[PBE] tetragonal YB₄ (space group P4/mbm, no. 127): formation enthalpy = -0.60 eV per atom; vs observed: formation enthalpy -261.7 kJ/mol (UB4 type, 298 K, reaction calorimetry with Pt)